Calculated properties

B2 MnZn | r2SCAN | net magnetic moment μ 0.00 μ_B/atom